Formula  System  Functional  Remark  Result
non-crystalline In-Zn oxide of metal composition In:Zn = 1:1  Zn atom (bonded to 4 O; 3.45 Å from the defect) at an O vacancy holding one H (charge +1; as H on metal; the missing O was bonded to 1 In and 2 Zn; nearest metals Zn at 1.7 Å, Zn at 1.9 Å, In at 2.2 Å, Zn at 3.3 Å and Zn at 3.5 Å)  HSE06 on r2SCAN geometries  such values missed their lab check; a learned potential made the glass  quadrupole coupling C_Q of ⁶⁷Zn 26.3 MHz
non-crystalline In-Zn oxide of metal composition In:Zn = 1:5  Zn atom (bonded to 4 O; 3.65 Å from the defect) at an O vacancy (charge 0; the missing O was bonded to 1 In and 3 Zn; nearest metals Zn at 1.5 Å, Zn at 2.0 Å, Zn at 2.4 Å, In at 2.5 Å and Zn at 3.1 Å)  HSE06 on r2SCAN geometries  such values missed their lab check; a learned potential made the glass  quadrupole coupling C_Q of ⁶⁷Zn -8.9 MHz
amorphous In-Ga-Zn oxide (In:Ga:Zn = 1:3:6)  Zn atom (bonded to 4 O; to 5 O without the defect; 2.08 Å from the defect) at an O vacancy (charge 0; the missing O was bonded to 1 In, 1 Ga and 2 Zn; nearest metals In at 1.6 Å, Ga at 1.9 Å, Zn at 2.1 Å, Zn at 2.1 Å and Zn at 3.5 Å)  HSE06 on r2SCAN geometries  such values missed their lab check; a learned potential made the glass  quadrupole coupling C_Q of ⁶⁷Zn -18.2 MHz
non-crystalline Ga-Zn oxide of metal composition Ga:Zn = 1:2  Zn atom (bonded to 5 O; 3.76 Å from the defect) at an O vacancy with one H 2.6 Å away (charge -1; as H on metal; the missing O was bonded to 4 Zn; the metals nearest to the vacant site are Zn at 1.5 Å, Zn at 1.6 Å, Zn at 1.8 Å, Zn at 2.1 Å and Zn at 3.5 Å)  HSE06 on r2SCAN geometries  such values missed their lab check; a learned potential made the glass; metals trap two of the electrons, and in HSE06 such forms are almost never as stable as charge +1  quadrupole coupling C_Q of ⁶⁷Zn 17.8 MHz
non-crystalline Ga-Zn oxide of metal composition Ga:Zn = 1:1  Zn atom (bonded to 4 O; 4.00 Å from the defect) at an O vacancy (charge 0; the missing O was bonded to 2 Ga and 1 Zn; nearest metals Ga at 1.4 Å, Zn at 1.9 Å, Ga at 2.0 Å, Ga at 3.3 Å and Ga at 3.4 Å)  DFT-r2SCAN  such values missed their lab check; a learned potential made the glass  quadrupole coupling C_Q of ⁶⁷Zn -13.9 MHz; field-gradient asymmetry η 0.82
non-crystalline In-Zn oxide of metal composition In:Zn = 2:1  Zn atom (bonded to 4 O; 2.83 Å from the defect) at an O vacancy (charge +2; the missing O was bonded to 3 In; nearest metals In at 2.4 Å, In at 2.5 Å, Zn at 2.8 Å, In at 3.2 Å and In at 3.4 Å)  HSE06 on r2SCAN geometries  such values missed their lab check; a learned potential made the glass  quadrupole coupling C_Q of ⁶⁷Zn -15.6 MHz
amorphous In-Ga-Zn oxide (In:Ga:Zn = 2:1:3)  Zn atom (bonded to 5 O; to 4 O without the defect; 3.81 Å from the defect) at an O vacancy holding one H (charge +1; as H on metal; the missing O was bonded to 1 In and 2 Zn; nearest metals Zn at 1.8 Å, In at 2.0 Å, Zn at 2.6 Å, Zn at 3.4 Å and Zn at 3.4 Å)  HSE06 on r2SCAN geometries  such values missed their lab check; a learned potential made the glass  quadrupole coupling C_Q of ⁶⁷Zn 21.6 MHz
amorphous In-Ga-Zn-O (In:Ga:Zn = 1:4:1)  Zn atom (bonded to 5 O; 3.93 Å from the defect) at interstitial H (charge -1; as H on metal; nearest metals In at 1.9 Å, In at 2.1 Å, Ga at 2.8 Å, In at 3.0 Å and Ga at 3.0 Å)  HSE06 on r2SCAN geometries  such values missed their lab check; a learned potential made the glass; usually not the lowest form at this charge  quadrupole coupling C_Q of ⁶⁷Zn -16.6 MHz
non-crystalline Ga-Zn oxide of metal composition Ga:Zn = 1:5  Zn atom (bonded to 4 O; 3.25 Å from the defect) at an O vacancy holding one H (charge -1; as H on metal; the missing O was bonded to 4 Zn; nearest metals Zn at 1.9 Å, Zn at 2.0 Å, Zn at 2.1 Å, Zn at 2.2 Å and Zn at 3.4 Å)  DFT-r2SCAN  such values missed their lab check; a learned potential made the glass; it may ionize in a larger cell; metals trap two of the electrons, and in HSE06 such forms are almost never as stable as charge +1  quadrupole coupling C_Q of ⁶⁷Zn 16.3 MHz; field-gradient asymmetry η 0.23
amorphous In-Ga-Zn-O (In:Ga:Zn = 1:1:4)  Zn atom (bonded to 4 O; 2.81 Å from the defect) at an O vacancy holding one H (charge +1; as H on metal; the missing O was bonded to 1 In and 2 Zn; nearest metals Zn at 1.7 Å, Zn at 1.7 Å, Zn at 2.8 Å, In at 3.0 Å and In at 3.3 Å)  DFT-r2SCAN  such values missed their lab check; a learned potential made the glass; includes a lasting rearrangement of the glass  quadrupole coupling C_Q of ⁶⁷Zn -17.4 MHz; field-gradient asymmetry η 0.62
non-crystalline In-Zn oxide of metal composition In:Zn = 1:2  Zn atom (bonded to 4 O; 2.90 Å from the defect) at an O vacancy (charge +2; the missing O was bonded to 1 In and 3 Zn; nearest metals Zn at 1.9 Å, Zn at 2.3 Å, In at 2.3 Å, Zn at 2.6 Å and Zn at 2.9 Å)  DFT-r2SCAN  such values missed their lab check; a learned potential made the glass  quadrupole coupling C_Q of ⁶⁷Zn 12.4 MHz; field-gradient asymmetry η 0.37
amorphous InGaZnO4 of low density (5.53 g/cm³)  Zn atom (neighbours O at 1.91, 1.96, 1.98 and 2.18 Å; nearest metal Ga at 2.78 Å; 3.26 Å from the defect) at an O vacancy (charge +2; the missing O was bonded to 1 In, 1 Ga and 2 Zn; nearest metals Zn at 1.5 Å, Ga at 2.3 Å, In at 2.4 Å, Ga at 3.2 Å and Zn at 3.3 Å)  DFT-r2SCAN  such values missed their lab check; a learned potential made the glass  quadrupole coupling C_Q of ⁶⁷Zn 25.7 MHz; field-gradient asymmetry η 0.23
amorphous In-Zn oxide (In:Zn = 1:3)  Zn atom (bonded to 4 O; 3.44 Å from the defect) at an O vacancy (charge +2; the missing O was bonded to 1 In and 3 Zn; nearest metals Zn at 2.1 Å, Zn at 2.1 Å, In at 2.5 Å, Zn at 2.8 Å and In at 3.3 Å)  HSE06 on r2SCAN geometries  such values missed their lab check; a learned potential made the glass  quadrupole coupling C_Q of ⁶⁷Zn -22.0 MHz
amorphous In-Ga-Zn-O (In:Ga:Zn = 5:1:6)  Zn atom (with a share of the trapped electrons; neighbours O at 1.99, 2.06 and 2.17 Å; nearest metal Zn at 2.43 Å; 1.6 Å from the defect) at an O vacancy with one H 2.4 Å away (charge -1; as H on metal; the missing O was bonded to 1 In and 2 Zn; the metals nearest to the vacant site are Zn at 1.5 Å, Zn at 1.6 Å, In at 2.4 Å, Zn at 2.8 Å and Zn at 2.9 Å)  HSE06 on r2SCAN geometries  such values missed their lab check; a learned potential made the glass; it may ionize in a larger cell; metals trap two of the electrons, and in HSE06 such forms are almost never as stable as charge +1  quadrupole coupling C_Q of ⁶⁷Zn -24.3 MHz; field-gradient asymmetry η 0.55
amorphous In-Ga-Zn-O (In:Ga:Zn = 2:1:2)  Zn atom (bonded to 4 O at 1.91 to 2.02 Å) (the highest in coupling of 3 such), undefected host, quenched structure no. 6  HSE06 on r2SCAN geometries  such values missed their lab check; a learned potential made the glass  quadrupole coupling C_Q of ⁶⁷Zn 18.3 MHz
non-crystalline In-Zn oxide of metal composition In:Zn = 5:1  Zn atom (bonded to 3 O; to 4 O without the defect; 2.40 Å from the defect) at interstitial H (charge -1; as a hydroxyl; nearest metals Zn at 2.4 Å, In at 2.6 Å, In at 2.6 Å, In at 2.7 Å and In at 2.9 Å)  DFT-r2SCAN  such values missed their lab check; a learned potential made the glass; metals trap two of the electrons, and in HSE06 such forms are almost never as stable as charge +1; includes a lasting rearrangement of the glass  quadrupole coupling C_Q of ⁶⁷Zn -8.1 MHz; field-gradient asymmetry η 0.64
amorphous In-Ga-Zn-O (In:Ga:Zn = 1:1:2)  Zn atom (bonded to 5 O at 1.92 to 2.33 Å), undefected host, quenched structure no. 8  HSE06 on r2SCAN geometries  such values missed their lab check; a learned potential made the glass  quadrupole coupling C_Q of ⁶⁷Zn 23.4 MHz
non-crystalline Ga-Zn oxide of metal composition Ga:Zn = 2:1  Zn atom (bonded to 4 O; 3.52 Å from the defect) at an O vacancy (charge +2; the missing O was bonded to 2 Ga and 2 Zn; nearest metals Ga at 2.1 Å, Zn at 2.2 Å, Ga at 2.4 Å, Ga at 3.5 Å and Zn at 3.5 Å)  DFT-r2SCAN  such values missed their lab check; a learned potential made the glass; includes a lasting rearrangement of the glass  quadrupole coupling C_Q of ⁶⁷Zn 25.1 MHz; field-gradient asymmetry η 0.70
amorphous In-Ga-Zn-O (In:Ga:Zn = 3:2:1)  Zn atom (bonded to 3 O and 1 H; to 4 O without the defect; 1.82 Å from the defect) at an O vacancy holding two H (charge +2; as one H on metal and a hydroxyl; the missing O was bonded to 2 In, 1 Ga and 1 Zn; nearest metals Zn at 1.8 Å, Ga at 1.9 Å, In at 2.8 Å, In at 2.8 Å and In at 3.2 Å)  LAK on r2SCAN geometries  such values missed their lab check; a learned potential made the glass  quadrupole coupling C_Q of ⁶⁷Zn 22.9 MHz